Calculated properties

Within r2SCAN meta-GGA, recoil-free γ-ray resonance absorption by neptunium-237 in Sc4Np4O11 (scandium neptunium oxide) (Pm, no. 6) is found to have an average isomer shift relative to NpAl2 of 26 mm/s.

Within r2SCAN+U, La5NiRe3O16 (P-1) is found to have a shear modulus of elasticity of 62.0 GPa, a Young's modulus E of 164 GPa, a Poisson's coefficient ν of 0.32, a D_calc of 8.09 g cm⁻³, a bulk modulus of elasticity of 152 GPa and a universal anisotropic index of 0.28.